Task: estimate the DFT (r2SCAN) result for Tm<sub>5</sub>Cd<sub>3</sub> (No. 193).
Answer: mass density 9.22 g/cm3, energy relative to the most stable decomposition products 93 meV/atom and DOS(E<sub>F</sub>) 1.05 per eV per atom

Task: estimate the DFT (r2SCAN) result for K<sub>4</sub>MnO<sub>4</sub> (No. 2).
Answer: mass density 2.80 g/cm3, energy relative to the most stable decomposition products -13 meV/atom and E<sub>coh</sub> 3.72 eV per atom

Q: What does DFT (r2SCAN) give for Y<sub>2</sub>TeS<sub>2</sub> (No. 71)?
A: The mass density is 4.05 g/cm3, the energy relative to the most stable decomposition products is 0 meV/atom and the E<sub>coh</sub> is 5.46 eV per atom.

Task: estimate the r2SCAN+rVV10 result for AgCdAlTe3 (I-42d).
Answer: mass density 5.50 g/cm3, energy relative to the most stable decomposition products 6 meV/atom and E<sub>coh</sub> 3.04 eV per atom

Q: What does DFT (r2SCAN) give for LuCu<sub>4</sub>In (No. 186)?
A: The mass density is 10.05 g/cm3, the energy relative to the most stable decomposition products is 21 meV/atom, the E<sub>coh</sub> is 4.01 eV per atom and the DOS(E<sub>F</sub>) is 0.12 per eV per atom.

Task: estimate the DFT (r2SCAN) result for Ba2Mg3F10 (C2/m).
Answer: mass density 4.51 g/cm3, energy relative to the most stable decomposition products -3 meV/atom and E<sub>coh</sub> 5.19 eV per atom

When SrBi2Ta2O9 (Cmc21) is measured, the density is 8.801 g/cm³ (from XRD lattice parameters).
Task: estimate the r2SCAN+rVV10 result for Aurivillius-phase SrBi<sub>2</sub>Ta<sub>2</sub>O<sub>9</sub> (No. 36).
Answer: mass density 8.84 g/cm3, energy relative to the most stable decomposition products -25 meV/atom and E<sub>coh</sub> 6.18 eV per atom

Q: What does DFT (r2SCAN) give for Sc<sub>4</sub>PtAl (No. 216)?
A: The mass density is 5.22 g/cm3, the energy relative to the most stable decomposition products is 10 meV/atom, the E<sub>coh</sub> is 4.93 eV per atom and the DOS(E<sub>F</sub>) is 0.79 per eV per atom.